{"compound": "As6Ir7Lu4", "space_group": "Im-3m", "method": "r²SCAN", "mass density [g/cm^3]": 14.49, "signed distance to the hull of all other phases (positive above) [meV per atom]": 52, "crystal binding energy relative to isolated atoms [eV atom⁻¹]": 5.83, "total DOS at the Fermi energy [per eV per atom]": 0.30}